1. bare Cu(111) surface, reaction Hf(NMe2)4 → C8H23HfN4* + H* (by C-H scission; Hf(NMe2)4 = tetrakis(dimethylamido)hafnium) at a full inhibitor layer of 1,3-diisopropylimidazol-2-ylidene (bound by IiPr → IiPr*; 1.3 per nm²), less one molecule per cell,, 1.48 nm² periodic slab, gas held at 10 Pa: transition-state theory on optB88-vdW//r2SCAN+rVV10 (remark: not checked against measurements; an unconfirmed saddle; with estimated vibrations) Arrhenius activation energy for reaction from the adsorbed state (250 °C) 0.76 eV, log10 k_fwd (k_fwd in s⁻¹, adsorbed reactant) at 250 °C 5.8, log10 of the reaction probability per impingement at T = 250 °C -4.6
2. bare Pt(111) surface, H2O adsorbed on a full inhibitor layer of butylphosphonic acid (bound by BuPO3H2 → PC4H10O3* + ½ H2; 4.8 per nm²), 1.67 nm² surface unit cell: rev-vdW-DF2//r2SCAN+rVV10 (remark: r2SCAN+rVV10 missed its lab check on layers' densities and losses) molecular adsorption energy (negative if bound) -0.31 eV
3. bare Ir(111) surface, MoCl5 adsorbed on a full inhibitor layer of (dimethylamino)trimethylsilane (bound by SiMe3(NMe2) → SiC5H14N* + ½ H2; 1.9 per nm²), 1.59 nm² periodic slab, gas held at 10 Pa: transition-state theory on r2SCAN+rVV10 (remark: not checked against measurements; it binds more strongly between the inhibitors; the adsorbed precursor is ionized, so this holds only at about one per cell; with estimated vibrations) log10(equilibrium coverage) of the molecularly adsorbed species at 400 °C, as a fraction of sites and with reactions neglected -0.3
4. amorphous Si3N4 with 4.3 × 10¹⁴ F/cm² and 4.3 × 10¹⁴ NH/cm², tricarbonyl(2,3-dimethylbutadiene)ruthenium adsorbed, 1.16 nm² periodic slab, gas held at 10 Pa: transition-state theory on ωB97M-V//r2SCAN+rVV10 (remark: not checked against measurements; one patch of a glass that a learned potential made; the slab has a lower form) log10(equilibrium coverage) of the molecularly adsorbed species at 250 °C, as a fraction of sites and with reactions neglected -6.4
5. amorphous HfO2 surface bearing 6.7 OH groups per nm², reaction [C6H6N]* + GaCl3 → Cl* + [C6H6N]GaCl2 at a full inhibitor layer of aniline (bound by aniline + OH* → C6H6N* + H2O; 4.2 per nm²), less one molecule per cell,, 1.19 nm² surface unit cell: ωB97M-V//r2SCAN+rVV10 (remark: not checked against measurements; in the adsorbed product the ligand only bridges to the surface; one patch of a glass that a learned potential made) energy change of reaction from isolated reactants to adsorbed products -1.12 eV
6. pristine TiN(100), reaction [C2H5S]* + Ru(EtCp)2 → EtCp* + [C2H5S]Ru(EtCp) (Ru(EtCp)2 = bis(ethylcyclopentadienyl)ruthenium) at a full inhibitor layer of diethyl sulfide (bound by Et2S → C2H5S* + C2H5*; 2.2 per nm²), less one molecule per cell,, 1.78 nm² periodic slab, gas held at 10 Pa: transition-state theory on r2SCAN+rVV10 (remark: not checked against measurements; no saddle was found; the products lie above the transition state; with estimated vibrations) log10 of the net rate per site in s⁻¹ at 150 °C, ignoring competing reactions -24.7, log10 of the net rate per site in s⁻¹ at 250 °C, ignoring competing reactions -19.3, log10 of the net rate per site in s⁻¹ at 350 °C, ignoring competing reactions -15.6
7. Si(100)-(2×1), with one H on each dimer atom, carrying the product of Si-H* + Mo(NMe2)4 → Si-Mo(NMe2)3* + HNMe2, reaction Mo(NMe2)3* + H2 → MoH(NMe2)2* + HNMe2, 1.18 nm² periodic slab, gas held at 10 Pa: transition-state theory on rev-vdW-DF2//r2SCAN+rVV10 (remark: not checked against measurements; a lower path may exist; the precursor's own reaction is doubtful) log10 of the net rate per site in s⁻¹ at 150 °C, ignoring competing reactions -7.9, log10 of the net rate per site in s⁻¹ at 250 °C, ignoring competing reactions -5.9, log10 of the net rate per site in s⁻¹ at 350 °C, ignoring competing reactions -4.5, log10 of the net rate per site in s⁻¹ at 450 °C, ignoring competing reactions -3.4
8. bare Mo(110), reaction MoF6 → MoF5* + F* at a full inhibitor layer of butanal (bound by butanal → C4H7O* + ½ H2; 5.9 per nm²), 1.54 nm² cell: r2SCAN+rVV10 (remark: not checked against measurements; the inhibitors move aside, over an unknown barrier) energy change of reaction from isolated reactants to adsorbed products -1.88 eV
9. bare W(110) surface, reaction [C4H9S]* + TaCl5 → Cl* + [C4H9S]TaCl4 at a full inhibitor layer of butanethiol (bound by BuSH → C4H9S* + ½ H2; 6.1 per nm²), less one molecule per cell,, 1.48 nm² surface unit cell: r2SCAN+rVV10 (remark: not checked against measurements; other bonds change too; the reference layer relaxed to a lower form; the top may be a constrained point on the way into the layer) transition-state energy relative to the separated reactants -0.18 eV
10. amorphous SiO2 surface bearing 4.1 OH groups per nm², Mo(CO)6 adsorbed on a full inhibitor layer of octylphosphonic acid (bound by OctPO3H2 + OH* → PC8H18O3* + H2O; 4.1 per nm²), 1.45 nm² surface unit cell: optB88-vdW//r2SCAN+rVV10 (remark: not checked against measurements; one patch of a glass that a learned potential made; the slab has a lower form) molecular adsorption energy (negative if bound) -0.69 eV
11. bare Ru(0001) surface, H2 adsorbed on a full inhibitor layer of 1,3-dimethylimidazol-2-ylidene (bound by IMe → C5H7N2* + ½ H2; 3.8 per nm²), 1.57 nm² surface unit cell: r2SCAN+rVV10 supercell dipole moment change due to adsorption, positive when the positive end points to the vacuum 0.00 e Å, work function change upon adsorption 0.00 eV, zero-point energy (ZPE) contribution to the adsorption energy 0.04 eV, entropy change upon adsorption within the harmonic approximation, T = 250 °C, p = 1 bar -63 J/(mol K)
12. hydroxylated (0001) face of hexagonal La2O3 at an areal OH density of 10.0 nm⁻², reaction O-H* + HfCl4 → O-HfCl3* + HCl, 1.20 nm² periodic slab, gas held at 10 Pa: transition-state theory on optB88-vdW//r2SCAN+rVV10 (remark: r2SCAN+rVV10 missed its lab check on sticking probabilities; a higher saddle may lie on the way; other bonds change too; the saddle may be that of another motion; the slab has a lower form; the surface has many forms, and lower ones may exist) log10(k_rev/s⁻¹) at 250 °C 11.2
13. pristine NiAl(110), reaction Hf(NMe2)4 → C8H23HfN4* + H* (by C-H scission; Hf(NMe2)4 = tetrakis(dimethylamido)hafnium) at a full inhibitor layer of butanethiol (bound by BuSH → C4H9S* + ½ H2; 6.5 per nm²), 0.92 nm² periodic slab, gas held at 10 Pa: transition-state theory on optB88-vdW//r2SCAN+rVV10 (remark: not checked against measurements; a surface atom is drawn up, over an unknown barrier; crowded by its periodic images; from a constrained structure, not a true saddle; the inhibitors move aside, over an unknown barrier; with estimated vibrations) log10 k_fwd (k_fwd in s⁻¹, adsorbed reactant) at 250 °C -55.9
14. Al2O3 (amorphous, bare surface), reaction RuCp2 → Ru(C5H5)* + C5H5* (RuCp2 = bis(cyclopentadienyl)ruthenium), 1.11 nm² periodic slab, gas held at 10 Pa: transition-state theory on rev-vdW-DF2//r2SCAN+rVV10 (remark: this method missed its lab check on sticking probabilities; a lower path may exist; one patch of a glass that a learned potential made) log10(k_rev/s⁻¹) at 250 °C 4.9
15. wurtzite-structure (B4) CoO(0001) with 5.7 bridging OH per nm², standing in for the native oxide of cobalt, reaction O-H* + Hf(NO3)4 → O-Hf(NO3)3* + HNO3, 1.40 nm² periodic slab, gas held at 10 Pa: transition-state theory on r2SCAN+rVV10 (remark: this method missed its lab check on sticking probabilities; a lower path may exist; includes a rearrangement of the surface; the adsorbed molecule has a nearly broken bond; with estimated vibrations) log10 of the net rate per site in s⁻¹ at 150 °C, ignoring competing reactions -3.8, log10 of the net rate per site in s⁻¹ at 250 °C, ignoring competing reactions -0.9, log10 of the net rate per site in s⁻¹ at 350 °C, ignoring competing reactions 1.0, log10 of the net rate per site in s⁻¹ at 450 °C, ignoring competing reactions 2.4
16. bare cubic TaN(100), distorted, reaction Hf(NMe2)4 → C8H23HfN4* + H* (by C-H scission, on the surface's metal atoms; Hf(NMe2)4 = tetrakis(dimethylamido)hafnium) at a full inhibitor layer of aniline (bound by aniline → C6H6N* + ½ H2; 3.9 per nm²), 1.54 nm² cell, gas at 10 Pa: transition-state theory on optB88-vdW//r2SCAN+rVV10 (remark: not checked against measurements; a product has no bond to the surface, and might desorb; from a constrained structure, not a true saddle; its electronic state is in doubt; the ideal slab's distortion is peculiar to this cell; with estimated vibrations) log10 of the net rate per site in s⁻¹ at 150 °C, ignoring competing reactions -28.6, log10 of the net rate per site in s⁻¹ at 250 °C, ignoring competing reactions -24.8, log10 of the net rate per site in s⁻¹ at 350 °C, ignoring competing reactions -22.2